| Crystal | Space group | Case | Theory | Result |
|---|---|---|---|---|
| Ga₂CuAgTe₂Se₂ | C2, no. 5 | - | HSE06 hybrid DFT | Debye temperature derived from elastic moduli 223.9 K |
| intermetallic Hf₂V₃Fe | R-3m, no. 166 | neutral hafnium-on-iron antisite defect, 24-atom cell, from the pure elements | r²SCAN-L | formation energy 2.16 eV |